Computed values

InAlP2 (R3m), on the lattice of GaAlP2 by DFT-PBEsol (remark: without LO-TO splitting) => ω$_{max}$(Γ) 484 cm-1